Calculated properties

When the gas-phase dissociative electron attachment e⁻ + AsCl2(NHMe) → AsCl2⁻ + NHMe is calculated with PBE0-D3(BJ)//ωB97X-D3(BJ) (remark: not checked against measurements; a ground state's spin is unsure), the thermochemical reaction threshold ΔE(0 K) is 1.02 eV.
When the reaction H2(g) + Cl* → H* + HCl(g) (exchange with a surface group; the two bonds swap partners) at a surface Si atom on Cl-covered Si(111) (1.15 nm² cell) is calculated with r²SCAN+rVV10, the d(H–Si) at the TS (bond formed) is 1.66 Å, the d(H–Cl) at the TS (bond formed) is 1.57 Å, the TS bond length of the H–H bond that is cleaved is 0.98 Å, the d(Si–Cl) at the TS (bond cleaved) is 2.59 Å and the lower bound on ν‡ (imaginary mode, absolute value) is 864 1/cm.